Simulation summary

r²SCAN+rVV10 predicts that α-SnSe has an enthalpy of formation of -0.5 eV atom⁻¹. In experiments on SnSe (Pnma), the formation enthalpy is -88.6 kJ/mol.
r²SCAN predicts that the Mg1 O4 Zn3(110) surface (space group Pmn21) has a surface formation energy of 1.2 J m⁻².